Simulation summary

## CdTe (space group P6422)
r2SCAN+rVV10 results
mean Bader charge on cadmium atoms: 0.62 e
mean Bader charge on tellurium atoms: -0.62 e